Computed values

[WC] lithium calcium silver chloride (LiCa2AgCl6) (space group No. 146), neutral Ag interstitial (Ag_i), 30-atom host supercell: theoretical widest gap near the Fermi level = 2.466 eV, theoretical gap between filled and empty levels = 0.000 eV
[DFT-PBEsol] ordered Sn0.1Ge0.2Si0.7 (space group No. 44), neutral Si-on-Sn antisite defect (Si_Sn), 50-atom supercell, elemental reference states: formation energy = -0.41 eV